Computed values

| formula | system | method | wavenumber of the lowest-lying optical phonon at the Brillouin zone centre (negative if imaginary) [cm^-1] |
|---|---|---|---|
| L12 Ir3Ta | P = 2 GPa | PET-OMAD-S (machine-learned potential) | 139.0 |